Calculations on Si-O bond breaking by HF₂⁻ (aqueous, SiO_xN_y cluster model Si(NH₂)(OH)₂-OSiH₃) (with 3 extra explicit solvent waters and 1 molar etchant, a second alternative (associative) to the lowest-lying pathway found) with DLPNO-CCSD(T)/CBS//B3LYP-D4 plus ωB97M-V/SMD solvation (remark: this method missed its lab check) yield an effective activation Gibbs energy at 25 °C (maximum rise above the lowest preceding minimum, reactants included) of 77.1 kJ mol⁻¹.